Calculated properties

gaseous RhO(OH)⁺, doublet, cation of: hydroxooxorhodium
functional: ωB97X-D3(BJ)
shortest Rh-O distance (center to ligand): 1.620 Å
longest Rh-O distance (center to ligand): 1.795 Å
O-Rh-O angle: 145 degrees